Computed values

r2SCAN on r2SCAN+rVV10 geometries predicts that a Pt atom (bonded to 4 C, and to Ta of the surface) of intact adsorbed Pt(MeCp)Me3 on bare cubic TaN(100), distorted (coverage 0.65 per nm²) (remark: the thin slab distorts; the surface is metastable, as it has a lower form; partly dissociated, with a bond stretched by over 18%) has a Bader effective charge of platinum in the ground state of 0.18 e, a final-state partial charge on Pt from Bader analysis, including the charge of the core hole of 0.24 e and a change in adsorbate Bader electron population from the ground state to the core-hole state (overestimates electron transfer) of 0.62.
r2SCAN on r2SCAN+rVV10 geometries gives a surface Pt atom (bonded to 9 Pt, and to F of the adsorbate; 0.1 Å above the adsorbate-free surface's top heavy atom) beside adsorbed atomic F on pristine Pt(111) (coverage 0.94 × 10¹⁴ cm⁻²) a Bader effective charge of platinum in the ground state of 0.31 e and a final-state partial charge on Pt from Bader analysis, including the charge of the core hole of 0.29 e.